Simulation summary

crystal  symmetry  system  method  remark  result
NZn₃Zr₃  Fd3̄m, no. 227  vanadium at the zirconium position, 1 in every 12 substituted  r²SCAN-L  doubtful: it includes the strain energy of another functional's geometry  energy of substitution 1.05 eV
Be₂SSe₄Zn₃  I4̄m2, no. 119  neutral zinc-on-sulfur antisite, 50-atom supercell  r²SCAN+rVV10  -  theoretical largest gap near EF 1.272 eV; theoretical E_gap (HOMO-LUMO) 0.938 eV
Ca₄MgSr  P4/mmm, no. 123  -  HSE  -  theoretical E_gap 0.00 eV
Ca₃Ga₃Hf₂Ir₃Ti  Imm2, no. 44  -  TM  -  me* 0.95 mₑ